Task: estimate the GGA-PBEsol result for the (010) surface of SnSi2Ge3 (Cm) (6.1 Å film, hydrogen-capped).
Answer: electron affinity χ 3.31 eV

Task: estimate the r2SCAN+D3(BJ) result for a two-dimensional (2D) nanosheet of indium monotelluride (R3m, No. 160) (1L).
Answer: electron affinity χ 3.73 eV

Task: estimate the PBE+D3 result for the AlGaO3(0001) surface (R-3, No. 148) (8.9 Å thick film).
Answer: electron affinity χ 3.17 eV

Task: estimate the GGA-PBEsol result for the (010) surface of Cd2Zn2Se3Te (Cm) (10.5 Å film).
Answer: electron affinity χ 4.07 eV